Calculated properties

Within r²SCAN, a Zn interstitial defect in cubic ordered Ga$_{0.25}$Al$_{0.75}$P (P$\bar{4}$3m) (ordered phase of the alloy) is found to have a Bader charge of the Zn atom in charge state +2 of 0.64 e.